{"formula": "Ba₅Mn₅O₁₃", "sg": "P4/m", "case": "at the lattice parameters of Sr₅Mn₅O₁₃", "xc": "r2SCAN", "density of electronic states g(E) within roughly 0.4 eV on either side of the Fermi level [states/eV per atom]": 0.081, "spin polarization around the Fermi energy [%]": 99.99, "highest spin moment of any atom [μ_B]": 3.240}
{"formula": "Mg₆S₃Se₂Te", "sg": "R3m", "xc": "r2SCAN", "me* [mₑ]": 0.25}
{"formula": "CsCl-type CuTi", "xc": "PET-OMat-S (machine-learned potential)", "incompressibility [GPa]": 123}
{"formula": "Fe2Co2Al", "sg": "R-3m", "xc": "LDA", "magnetic moment per atom [μ_B/atom]": 1.43}
{"formula": "Cd₇Pt", "sg": "Fm3̄m", "xc": "r2SCAN", "atomic volume [Å³/atom]": 19.8}
{"formula": "GeRu₂Si", "sg": "P3m1", "xc": "WC", "remark": "doubtful: it includes the strain energy of another functional's geometry", "energy difference ΔE with respect to the P3̄m1 ordered configuration [meV atom⁻¹]": 8.040}
{"formula": "Ba₄O₆Sb", "sg": "R3̄c", "xc": "PBEsol", "enthalpy of formation [eV per atom]": -2.34}
{"formula": "AsGaIn₄Sb₄", "sg": "R3m", "xc": "r2SCAN", "lattice parameter along the a axis [angstrom]": 4.525, "unit-cell parameter c [angstrom]": 55.46, "density [g/cm³]": 5.526, "mean distance to the closest neighbouring atom [angstrom]": 2.744, "shortest center-to-vertex distance in the In coordination polyhedron [angstrom]": 2.650, "maximum distance from In to its first-shell neighbors [angstrom]": 2.829}
{"formula": "Hg₃S₂Se₂Zn", "sg": "Fmm2", "xc": "PET-OMat-S (machine-learned potential)", "atomic volume [Å³/atom]": 26.9}
{"formula": "Cu₄ScYZr₆", "sg": "I4mm", "xc": "HSE06", "atomic volume [Å³/atom]": 20.1}
{"formula": "AsO₆PSc₂", "sg": "R3m", "xc": "r2SCAN", "atomic volume [Å³/atom]": 14.5}
{"formula": "Cu₁₂NbTi₂", "sg": "I4/m", "case": "at a pressure of 10 GPa", "xc": "HSE06", "atomic volume [Å³/atom]": 12.1}
{"formula": "AlAuB₄", "sg": "P6/mmm", "case": "at the lattice parameters of MgAuB₄", "xc": "mBEEF", "density of electronic states g(E) within roughly 0.2 eV on either side of the Fermi level [states/eV per atom]": 0.128}
{"formula": "Li₂MgS₄Si", "sg": "I4̄2m", "xc": "HSEsol", "calculated direct gap Eg,dir [eV]": 4.439, "50th-percentile optical transition energy [eV]": 8.427}
{"formula": "MoNiO₃", "sg": "R3̄", "xc": "PBEsol", "magnetic moment per atom [μ_B/atom]": 0.21}
{"formula": "hexagonal close-packed Ni", "case": "under +1.5% shear between [0001] and [11̄00]", "xc": "SevenNet-l3i5 (machine-learned potential)", "E_strained − E_unstrained [meV atom⁻¹]": 0.503, "shear stress τ [GPa]": 0.991}